When Sn₂Ge₂O₇ [P-1] is calculated with DFT (r2SCAN), the theoretical E_g^dir (with SOC) is 2.40 eV.